First-principles data

| crystal | space group | observed | method | static dielectric constant |
|---|---|---|---|---|
| Ca2MnTiO5 | Ima2, no. 46 | - | r²SCAN+U, with HSE06's ε∞ | 25 |
| Sr2ZnS3 | Pnma, no. 62 | - | DFT-r2SCAN | 12 |
| ZrSnO4 | P2/c | - | DFT-r2SCAN | 18 |
| K2TlGdI6 | C2, no. 5 | - | r²SCAN+rVV10, with HSE06's ε∞ | 6 |
| RbHg2Br5 | P21/m, no. 11 | - | r²SCAN+rVV10 | 13 |
| pyrochlore La2Hf2O7 | Fd-3m, no. 227 | La2Hf2O7 (pyrochlore, Fd-3m): static permittivity 22 (298 K, approximate, 25 nm epitaxial film on Si(001), high frequency, C-V accumulation capacitance) | DFT-PBEsol | 28 |
| Cu2CdSiTe2S2 | Fmm2, no. 42 | - | DFT-HSE06 | 10 |
| SbO(PO4) | C2/c | - | r²SCAN+rVV10 | 7 |
| Mg5NiO6 | C2/m, no. 12 | - | r²SCAN, with HSE06's ε∞ | 10 |
| CaRh2O4 | Pnma, no. 62 | - | DFT-r2SCAN | 13 |
| Ca2GeO4 | Pnma, no. 62 | - | DFT-r2SCAN | 8 |
| Zn2As2O7 | C2/c, no. 15 | - | DFT-r2SCAN | 9 |
| Ca2TiWO6 | P21/c, no. 14 | - | r²SCAN+U+rVV10, with HSE06's ε∞ | 30 |
| CaBi2Te4 | R-3m | - | r²SCAN+rVV10 | 37 |
| InNbO4 | P2/c | - | DFT-HSE06 | 20 |
| LiSbO3 | Pnna, no. 52 | - | DFT-HSE06 | 13 |
| Ba2SmInSe5 | Cmc21, no. 36 | - | r²SCAN+rVV10 | 13 |
| Gd2W4O15 | P21/c, no. 14 | - | r²SCAN+U+rVV10, with HSE06's ε∞ | 8 |
| CuZn2AlS4 | I-42m | - | DFT-r2SCAN | 8 |
| BaMn2O4 | P21/m, no. 11 | - | r²SCAN+U, with HSE06's ε∞ | 19 |
| MgHgCd2Se4 | I-42m | - | HSEsol | 10 |
| SrSc2O4 | Cmcm, no. 63 | - | PBE0 | 20 |
| CuTaO3 | R-3c | - | r²SCANh | 229 |
| CdNpO4 | C2/m | - | r²SCAN, with HSE06's ε∞ | 21 |